DFT results

Ru3PtNi2 [P3m1]
functional: LDA
remark: doubtful
magnetocrystalline anisotropy per atom (positive favours an easy axis over an easy plane): 0.046 meV atom⁻¹
uniaxial magnetocrystalline anisotropy constant Ku (positive for easy axis): 0.584 MJ/m³

MnAuCu [I4mm]
functional: PBEsol
remark: doubtful
magnetocrystalline anisotropy per atom (positive favours an easy axis over an easy plane): -0.133 meV atom⁻¹

Tl2LiMnH6 [P-3m1, no. 164], at the lattice parameters of Cs2LiMnH6
functional: LDA
remark: doubtful
magnetocrystalline anisotropy per atom (positive favours an easy axis over an easy plane): -0.106 meV atom⁻¹
uniaxial magnetocrystalline anisotropy constant Ku (positive for easy axis): -1.147 MJ/m³

CaCrRh2 [P4/mmm, no. 123], at 3 GPa
functional: LDA
remark: doubtful
magnetocrystalline anisotropy per atom (positive favours an easy axis over an easy plane): -0.033 meV atom⁻¹
uniaxial magnetocrystalline anisotropy constant Ku (positive for easy axis): -0.355 MJ/m³
orbital moment m_orb of the most strongly magnetic element: 0.020 Bohr magnetons

Co2PtPd [P4/mmm], +1% uniaxial strain along [001], other dimensions held
functional: PBEsol
remark: doubtful
magnetocrystalline anisotropy per atom (positive favours an easy axis over an easy plane): 0.353 meV atom⁻¹
uniaxial magnetocrystalline anisotropy constant Ku (positive for easy axis): 4.375 MJ/m³

HfVS2Se2 [P-3m1, no. 164]
functional: LDA
remark: doubtful
magnetocrystalline anisotropy per atom (positive favours an easy axis over an easy plane): -0.013 meV atom⁻¹

TiVS2Se2 [P-3m1, no. 164], at the lattice parameters of HfVS2Se2
functional: LDA
remark: doubtful
magnetocrystalline anisotropy per atom (positive favours an easy axis over an easy plane): -0.009 meV atom⁻¹

CoPt3 [P4/mmm, no. 123]
functional: PBEsol
remark: doubtful
magnetocrystalline anisotropy per atom (positive favours an easy axis over an easy plane): 0.480 meV atom⁻¹
uniaxial magnetocrystalline anisotropy constant Ku (positive for easy axis): 5.499 MJ/m³
observed: CoPt3 (phase not stated): magnetic anisotropy constant 0.38 MJ/m³ (uniaxial perpendicular Ku, polycrystalline MBE film grown on silica at 300 C)

FeTlAl [I4mm, no. 107]
functional: PBEsol
remark: doubtful
magnetocrystalline anisotropy per atom (positive favours an easy axis over an easy plane): 0.096 meV atom⁻¹

CoPt4 [I4/mmm, no. 139], ε_biax = +1.6% in the (001) plane
functional: PBEsol
remark: doubtful
magnetocrystalline anisotropy per atom (positive favours an easy axis over an easy plane): 0.166 meV atom⁻¹
uniaxial magnetocrystalline anisotropy constant Ku (positive for easy axis): 1.850 MJ/m³
E(ε) − E(0): 7.433 meV atom⁻¹

Cu2RhCo4Ni [P4/mmm, no. 123]
functional: PBEsol
remark: doubtful
magnetocrystalline anisotropy per atom (positive favours an easy axis over an easy plane): 0.049 meV atom⁻¹
uniaxial magnetocrystalline anisotropy constant Ku (positive for easy axis): 0.707 MJ/m³

MnFeS2 [P-4m2, no. 115]
functional: LDA
remark: doubtful
magnetocrystalline anisotropy per atom (positive favours an easy axis over an easy plane): -0.006 meV atom⁻¹
uniaxial magnetocrystalline anisotropy constant Ku (positive for easy axis): -0.065 MJ/m³
orbital moment m_orb of the most strongly magnetic element: 0.007 Bohr magnetons

FePt3 [I4/mmm, no. 139], under biaxial strain of +1.5% in the (001) plane, other dimensions fixed
functional: PBEsol
remark: doubtful
magnetocrystalline anisotropy per atom (positive favours an easy axis over an easy plane): -0.194 meV atom⁻¹
uniaxial magnetocrystalline anisotropy constant Ku (positive for easy axis): -2.110 MJ/m³
orbital moment m_orb of the most strongly magnetic element: 0.092 Bohr magnetons
observed: FePt3 (chemically disordered, Fm-3m): magnetic anisotropy constant 0.006 MJ/m³ (film, uniaxial Ku, disordered by ion irradiation)

Co2FePd [P4/nmm, no. 129]
functional: LDA
remark: doubtful
magnetocrystalline anisotropy per atom (positive favours an easy axis over an easy plane): -0.064 meV atom⁻¹
uniaxial magnetocrystalline anisotropy constant Ku (positive for easy axis): -0.891 MJ/m³

FePt6Zn [P4/mmm]
functional: PBEsol
remark: doubtful
magnetocrystalline anisotropy per atom (positive favours an easy axis over an easy plane): 0.025 meV atom⁻¹
uniaxial magnetocrystalline anisotropy constant Ku (positive for easy axis): 0.280 MJ/m³

HfCoPdIn [P4/nmm, no. 129]
functional: LDA
magnetocrystalline anisotropy per atom (positive favours an easy axis over an easy plane): 0.037 meV atom⁻¹
uniaxial magnetocrystalline anisotropy constant Ku (positive for easy axis): 0.371 MJ/m³
orbital moment m_orb of the most strongly magnetic element: 0.068 Bohr magnetons

Mn4FeIr3 [I4/mmm, no. 139]
functional: PBEsol
remark: doubtful
magnetocrystalline anisotropy per atom (positive favours an easy axis over an easy plane): 0.189 meV atom⁻¹
uniaxial magnetocrystalline anisotropy constant Ku (positive for easy axis): 2.364 MJ/m³

Fe2Sb3 [R-3c], +1.5% biaxial strain in the (0001) plane
functional: rVV10
remark: doubtful: the run may have ended in a false, metastable or unconverged electronic or spin state
magnetocrystalline anisotropy per atom (positive favours an easy axis over an easy plane): 0.067 meV atom⁻¹
uniaxial magnetocrystalline anisotropy constant Ku (positive for easy axis): 0.524 MJ/m³

CoPt [P-3m1, no. 164], under biaxial strain of +1% in the (0001) plane, other dimensions fixed
functional: PBEsol
remark: doubtful
magnetocrystalline anisotropy per atom (positive favours an easy axis over an easy plane): 0.018 meV atom⁻¹
uniaxial magnetocrystalline anisotropy constant Ku (positive for easy axis): 0.212 MJ/m³
observed: unstrained CoPt (phase not stated): magnetic anisotropy constant 4.9 MJ/m³ (K1)

FePt6Ag [P4/mmm]
functional: PBEsol
remark: doubtful
magnetocrystalline anisotropy per atom (positive favours an easy axis over an easy plane): 0.190 meV atom⁻¹
uniaxial magnetocrystalline anisotropy constant Ku (positive for easy axis): 2.064 MJ/m³

Mn2Au3 [I4/mmm, no. 139], under biaxial strain of +3% in the (001) plane, other dimensions fixed
functional: PBEsol
remark: doubtful
magnetocrystalline anisotropy per atom (positive favours an easy axis over an easy plane): -0.007 meV atom⁻¹
uniaxial magnetocrystalline anisotropy constant Ku (positive for easy axis): -0.064 MJ/m³

VCrPt6 [P4/mmm, no. 123]
functional: PBEsol
remark: doubtful
magnetocrystalline anisotropy per atom (positive favours an easy axis over an easy plane): -0.029 meV atom⁻¹

L10 FePt, at 4 GPa
functional: PBEsol
remark: doubtful: differences from other cells or methods may come from unequal k-meshes, smearings or other settings
magnetocrystalline anisotropy per atom (positive favours an easy axis over an easy plane): 1.536 meV atom⁻¹
uniaxial magnetocrystalline anisotropy constant Ku (positive for easy axis): 18.68 MJ/m³
observed: FePt (L1_0, P4/mmm) at ambient pressure: magnetic anisotropy constant 6.6 MJ/m³ (uniaxial Ku)

CoPd5 [P-6m2, no. 187], ε_biax = +0.8% in the (0001) plane
functional: PBEsol
remark: doubtful
magnetocrystalline anisotropy per atom (positive favours an easy axis over an easy plane): 0.067 meV atom⁻¹
uniaxial magnetocrystalline anisotropy constant Ku (positive for easy axis): 0.757 MJ/m³

Mn2AuCuN [P4/mmm, no. 123]
functional: PBEsol
remark: doubtful
magnetocrystalline anisotropy per atom (positive favours an easy axis over an easy plane): 0.008 meV atom⁻¹
uniaxial magnetocrystalline anisotropy constant Ku (positive for easy axis): 0.112 MJ/m³

CoPt4Ni3 [I4/mmm, no. 139]
functional: PBEsol
remark: doubtful
magnetocrystalline anisotropy per atom (positive favours an easy axis over an easy plane): 0.620 meV atom⁻¹
uniaxial magnetocrystalline anisotropy constant Ku (positive for easy axis): 7.720 MJ/m³

CaCuFeGe2 [I-4m2]
functional: PBEsol
remark: not the ground state; doubtful
magnetocrystalline anisotropy per atom (positive favours an easy axis over an easy plane): -0.140 meV atom⁻¹

WCo3 [P-6m2, no. 187]
functional: PBEsol
remark: doubtful
magnetocrystalline anisotropy per atom (positive favours an easy axis over an easy plane): 0.405 meV atom⁻¹
uniaxial magnetocrystalline anisotropy constant Ku (positive for easy axis): 5.437 MJ/m³

CrIr7 [Fm-3m], -1.5% biaxial strain in the (111) plane
functional: LDA
remark: doubtful
magnetocrystalline anisotropy per atom (positive favours an easy axis over an easy plane): 0.009 meV atom⁻¹

FePt4Zn [P4/mmm, no. 123], under biaxial strain of -4.5% in the (001) plane, other dimensions fixed
functional: PBEsol
remark: doubtful
magnetocrystalline anisotropy per atom (positive favours an easy axis over an easy plane): 0.784 meV atom⁻¹
uniaxial magnetocrystalline anisotropy constant Ku (positive for easy axis): 9.751 MJ/m³

BaYMn4P4 [P4/mmm], at 1.5 GPa
functional: LDA
remark: doubtful
magnetocrystalline anisotropy per atom (positive favours an easy axis over an easy plane): -0.004 meV atom⁻¹
uniaxial magnetocrystalline anisotropy constant Ku (positive for easy axis): -0.045 MJ/m³
orbital moment m_orb of the most strongly magnetic element: 0.006 Bohr magnetons

TaCr4Al3 [P4/mmm]
functional: PBEsol
remark: doubtful
magnetocrystalline anisotropy per atom (positive favours an easy axis over an easy plane): 0.338 meV atom⁻¹
uniaxial magnetocrystalline anisotropy constant Ku (positive for easy axis): 3.912 MJ/m³